Simulation summary

* amorphous Si<sub>40</sub>C<sub>44</sub>H<sub>60</sub> (SiC:H, [H] = 42 at.%), reaction Si-H + CH3OH → Si-OCH3 + H2 of one molecule with one Si-H bond, local environment of one 1.49 Å bond selected for an energetically low transition state: target Si linked to 1 H and 3 C, outgoing H to 1 Si: transition-state theory on r2SCAN+rVV10 (remark: not checked against measurements; the glass is a bond-switching model; no tunnelling or back reaction) lg A at 900 °C (prefactor A in s⁻¹, incl. ZPVE contribution) 12.2